First-principles data

The reaction MoCl5 → MoCl4* + Cl* at a full inhibitor layer of butanethiol (bound by BuSH → C4H9S* + ½ H2; 5.6 per nm²), less one molecule per cell, on bare copper(110) (1.08 nm² supercell, gas pressure 10 Pa) was studied in transition-state theory on rev-vdW-DF2//r2SCAN+rVV10 (remark: not checked against measurements; from a constrained structure, not a true saddle; the adsorbed precursor is ionized, so this holds only at about one per cell; the inhibitors move aside, over an unknown barrier; the top may be a constrained point on the way into the layer; with estimated vibrations), where its Arrhenius activation energy at 400 °C, relative to the adsorbed state equals 0.40 eV and its lg(k/s⁻¹) for the reaction starting from the adsorbed state, 400 °C equals 9.2.

Within transition-state theory on optB88-vdW//r2SCAN+rVV10, the reaction Ru(EtCp)2 → C14H17Ru* + H* (by C-H scission; Ru(EtCp)2 = bis(ethylcyclopentadienyl)ruthenium) at a full inhibitor layer of octylphosphonic acid (bound by OctPO3H2 → PC8H18O3* + ½ H2; 5.7 per nm²), less one molecule per cell, on bare ruthenium(0001) (1.57 nm² supercell, gas pressure 10 Pa) (remark: not checked against measurements; from a constrained structure, not a true saddle; the reference layer relaxed to a lower form; with estimated vibrations) is found to have an Arrhenius activation energy at 250 °C, relative to the adsorbed state of 3.49 eV, a lg(k/s⁻¹) for the reaction starting from the adsorbed state, 250 °C of -20.8 and a log10 of the reactive uptake coefficient at 250 °C of -31.1.

The reaction Co(iPr-amd)2 → C16H33CoN4* + H* (by C-H scission, with the H going to the surface's N; Co(iPr-amd)2 = bis(N,N'-diisopropylacetamidinato)cobalt) on clean TiN (100) facet (1.78 nm² supercell, gas pressure 10 Pa) was studied in transition-state theory on optB88-vdW//r2SCAN+rVV10 (remark: r2SCAN+rVV10 missed its lab check on sticking probabilities; the adsorbed molecule has a nearly broken bond), where its Arrhenius activation energy at 250 °C, relative to the adsorbed state equals 1.09 eV, its lg(k/s⁻¹) for the reaction starting from the adsorbed state, 250 °C equals 1.0 and its log10 of the site-normalized forward reaction rate in s⁻¹ at 250 °C, treating the reaction as irreversible equals 0.7.

The reaction O-H* + B2H6 → O-B2H5* + H2 on amorphous HfO2 with 6.7 OH per 100 Å² of surface (1.19 nm² supercell, gas pressure 10 Pa) was studied in transition-state theory on HSE06-D3(BJ)//r2SCAN+rVV10 (remark: r2SCAN+rVV10 missed its lab check on sticking probabilities; a lower path may exist; one patch of a glass that a learned potential made; other bonds change too), where its Arrhenius activation energy at 250 °C, relative to the adsorbed state equals 0.73 eV, its lg(k/s⁻¹) for the reaction starting from the adsorbed state, 250 °C equals 3.8, its log10 of the reverse rate constant in s⁻¹ at 250 °C equals 2.3 and its log10 of the reactive uptake coefficient at 250 °C equals -6.4.

Within transition-state theory on rev-vdW-DF2//r2SCAN+rVV10, the reaction RuCp2 → Ru(C5H5)* + C5H5* (opening one of the surface's Si-O bonds; RuCp2 = bis(cyclopentadienyl)ruthenium) on F-terminated amorphous SiO2 (4.1 F nm⁻²) (1.45 nm² supercell, gas pressure 10 Pa) (remark: this method missed its lab check on sticking probabilities; one patch of a glass that a learned potential made; the slab has a lower form) is found to have an Arrhenius activation energy at 250 °C, relative to the adsorbed state of 3.35 eV, a lg(k/s⁻¹) for the reaction starting from the adsorbed state, 250 °C of -19.7, a log10 of the reverse rate constant in s⁻¹ at 250 °C of 11.4 and a log10 of the site-normalized forward reaction rate in s⁻¹ at 250 °C, treating the reaction as irreversible of -27.6.

Within transition-state theory on r2SCAN+rVV10, the reaction Ru(tmm)(CO)3 → C7H5O3Ru* + H* (by C-H scission; Ru(tmm)(CO)3 = tricarbonyl(trimethylenemethane)ruthenium) at a full inhibitor layer of butanethiol (bound by BuSH → C4H9S* + ½ H2; 6.1 per nm²) on bare tungsten(110) (1.48 nm² supercell, gas pressure 10 Pa) (remark: not checked against measurements; a structure isn't fully relaxed; from a constrained structure, not a true saddle; with estimated vibrations) is found to have an Arrhenius activation energy at 250 °C, relative to the adsorbed state of 4.20 eV, a log10 of the first-order pre-exponential factor for reaction of the adsorbed species in s⁻¹ at 250 °C of 10.3, a lg(k/s⁻¹) for the reaction starting from the adsorbed state, 250 °C of -30.1 and a log10 of the reactive uptake coefficient at 250 °C of -45.6.